{"formula": "ZrAsP", "sg": "P4/nmm", "xc": "OFR2", "DOS near EF (about ±0.2 eV) [states/eV per atom]": 0.363}
{"formula": "Cd3Hg2Se5", "sg": "R3m", "case": "(10-10) plane strained biaxially by +1%, remaining dimensions unchanged", "xc": "r²SCAN", "remark": "doubtful: the gap is so narrow that the bands may be crossed or inverted", "calculated smallest direct gap [eV]": 0.137}
{"formula": "NiPt2Se6", "sg": "R-3", "xc": "OFR2", "remark": "doubtful: it includes the strain energy of another functional's geometry", "energy relative to the composition-weighted average of NiSe2 and PtSe2 in their P-3m1 forms [meV atom⁻¹]": 12.24}
{"formula": "Be2Cl3I", "sg": "Cm", "xc": "HSE06+D3", "remark": "without LO-TO splitting", "top zone-centre optical mode [cm-1]": 672}
{"formula": "NbZrC", "sg": "P3m1", "xc": "PBEsol", "atomic volume [Å3/atom]": 15.0}
{"formula": "GaBr2I", "sg": "P63/mmc", "case": "biaxial ε∥ = -1%, (11-20) plane", "xc": "r²SCAN", "strain energy Es [meV atom⁻¹]": 0.330, "direction-averaged in-plane stress σip (positive for tension) [GPa]": -0.123}
{"formula": "MgHg3S2Te2", "sg": "Amm2", "xc": "PBEsol", "remark": "without LO-TO splitting", "top zone-centre optical mode [cm-1]": 303}
{"formula": "NbPd2", "sg": "Immm", "case": "P = 2 GPa", "xc": "PET-OMat-S (machine-learned potential)", "remark": "without LO-TO splitting", "top zone-centre optical mode [cm-1]": 190}